When Co2GaGe (space group Fm-3m, cubic) is calculated with r²SCAN, the atomic volume is 11.8 Å³ per atom. We ran r²SCAN on BeGe20Si10N40 (space group Pm, monoclinic) and found that its electronic part of the relative permittivity at the r²SCAN level is 4.65. When BaCa3Mg8N8 (space group P-3m1, trigonal) is calculated with r²SCAN, the K0 is 105 GPa. When the (0001) facet of Li2PaBr6 (space group P-31m, trigonal) (slab: large) is calculated with the study of adsorption in HSE06 (starting from r2SCAN+rVV10's structures), the adsorption energy E_ads of CO calculated with the HSE06 hybrid functional is -0.04 eV. When Ra3Mo2O9 (space group R-3c) is calculated with r2SCAN+U, the net spin moment is 0.00 μ_B/atom. When SnTeO4F2 (space group P2/c, monoclinic) is calculated with r2SCAN+rVV10, the mass per unit volume is 5.94 g/cc, the energy above the convex hull of competing phases is 69 meV per atom and the atomization energy per atom is 4.02 eV/atom. We ran PBEsol on Tc3Si (space group C2/m) and found that its shear modulus μ is 145 GPa and its Young's modulus E is 376 GPa. We ran r2SCAN+rVV10 on osmium digermanide (space group Cmce, orthorhombic) and found that its shear modulus μ is 86 GPa and its Young's modulus E is 220 GPa. When Mg6TiO8 (space group C2, monoclinic) is calculated with HSE06, the calculated bandgap is 4.86 eV. When indium titanate (space group Pnma, orthorhombic) is calculated with r2SCAN+rVV10, the shear modulus μ is 64 GPa and the Young's modulus E is 169 GPa. We ran HSE06+D3 on CsRbLiGaAs2 (space group Pbcm, orthorhombic) and found that its net spin moment is 0.00 μ_B/atom. We ran r2SCAN+U on scheelite-type scandium vanadate (space group I4_1/a, tetragonal) and found that its formation energy is -3.04 eV/atom. We ran HSE06 on CuHgI3 (space group C222_1, orthorhombic) and found that its calculated bandgap is 1.81 eV. We ran r²SCAN on BaRe2P2 (space group I4/mmm, tetragonal) and found that its atomic volume is 20.5 Å³ per atom. When Na2SrV4O12 (space group P4/nbm, tetragonal) is calculated with r²SCAN, the calculated bandgap is 3.39 eV. We ran r2SCAN+rVV10 on PbZn31Te32 (space group P-4m2) and found that its atomic volume is 28.6 Å³ per atom. We ran r²SCAN on Th2Ir2O7 (space group Fd-3m, cubic) and found that its calculated minimum direct band gap is 1.88 eV. When ScCrO4Cl (space group C2/m, monoclinic) is calculated with r²SCAN, the mass per unit volume is 3.28 g/cc, the energy above the convex hull of competing phases is -21 meV per atom and the atomization energy per atom is 5.27 eV/atom. When WP3 (space group Pnma, orthorhombic) is calculated with r²SCAN, the shear modulus μ is 110 GPa and the Young's modulus E is 270 GPa. We ran r2SCAN+rVV10 on RuMo8S15 (space group Cm, monoclinic) and found that its atomic volume is 17.6 Å³ per atom. When Li48TcO22N (space group Pm, monoclinic) is calculated with r²SCAN, the mass per unit volume is 2.30 g/cc, the energy above the convex hull of competing phases is 190 meV per atom and the atomization energy per atom is 3.73 eV/atom. We ran HSE06 on PbNiO2 (space group Imma) and found that its calculated minimum direct band gap is 1.70 eV. We ran r²SCAN on TaV4W17PbAs (space group I4mm, tetragonal) and found that its atomic volume is 16.3 Å³ per atom. When Ni4Si (space group I4/m, tetragonal) is calculated with r²SCAN, the atomic volume is 10.4 Å³ per atom.